Simulation summary

crystal & space group & case & theory & remark & result \\
\hline
SiH$_{3}$CH$_{3}$ adsorbed on I-precovered (5.9 nm⁻²) Si-terminated Mo$_{3}$Si(110) & - & in-plane cell area 1.35 nm² & rev-vdW-DF2 & - & d_C–H of the adsorbed species 1.10 Å; d_C–Si of the adsorbed species 1.88 Å; longest Si-H bond length in the adsorbate 1.50 Å \\
a shorted capacitor of tetragonal (P4mm) BaTiO3 (001) between O-ended RuO2(110) electrodes & - & 11 cation planes thick, ending in BaO, rutile RuO2 strained to fit the film, single domain, polarity named as it started & r2SCAN+rVV10 & not checked against measurements & mean bulk cation–anion polar displacement along the out-of-plane direction 0.14 Å \\
CdTe (cadmium telluride) & No. 216 & shear plane (110), shear direction [1-10], remaining stresses zero & DFT-PBEsol & - & true shear stress τ at γ = 42% 2.26 GPa; true shear stress τ at γ = 45.5% 2.39 GPa \\
rutile tin dioxide & - & antimony–gallium complex ($\mathrm{Sb_{Sn}}$–$\mathrm{Ga_{Sn}}$), ground-state structure at each charge state q & DFT-HSE06 & the pair may not be bound; the supercell may bias an open shell's anisotropy; its two charges lie on unlike sites or axes; a charge isn't stable at this strain; not checked against measurements & thermodynamic transition level ε(+2/+1) relative to the valence band maximum at a hydrostatic volumetric strain of -1.5% -0.015 eV; ε(+2/+1) − E$_{VBM}$ at -2% biaxial (001) strain -0.026 eV \\
N_O with added H near the a-HfO$_{2}$/a-InGa$_{3}$Zn$_{2}$O$_{8}$ interface & - & 0.6 angstroms inside the InGa$_{3}$Zn$_{2}$O$_{8}$ (amorphous) from interface 1 & DFT-r2SCAN & one site in one model; the glass itself may hold the carrier; the passivant doesn't stay bonded at the defect; includes a wider rearrangement of the stack; an unsure charge correction; the same calculation in HSE06 missed its lab check & E$_{t}$ − E$_{v}$ (+6/+5), a-InGa$_{3}$Zn$_{2}$O$_{8}$ 0.99 eV \\
OH-terminated α-quartz SiO$_{2}$(0001) with 9.7 geminal OH groups per nm² & - & ordered monolayer of the aminosilane C15H36N2Si (O-H* + R-SiMe2(NMe2) → O-SiMe2R* + HNMe2, R = 11-aminoundecyl), surface density 2.44 molecules per nm², 2 in each cell & optB88-vdW on rev-vdW-DF2 geometries & not checked against measurements & ΔE$_{rxn}$ per molecule (vs uncoated surface + gas, negative if favourable) -1.69 eV \\
zircon-type ZrSiO$_{4}$ & - & silicon–oxygen divacancy ($\mathrm{V_{Si}}$–$\mathrm{V_{O}}$), charge -1, spin 1/2, about C1 symmetry, nucleus: Zr with 8 O at 1.92 to 2.38 Å, 4.51 Å from the atom with the most spin & PBEsol on HSE06 geometries & this charge is never the stable one & spin-up minus spin-down electron count in the atom's Voronoi cell 0.005 electrons \\
RuAl & Pm-3m & randomly placed Ge atoms on Al sites, 11.8 per 100 lattice sites, or 24% of the Al sites, atoms at rest, averaged over directions & r2SCAN + Kubo-Greenwood on PBEsol geometries & - & residual electrical resistivity 4.4 μΩ·cm; specific residual resistivity of the defects ρ$_{0}$/c 0.37 μΩ cm per % of sites \\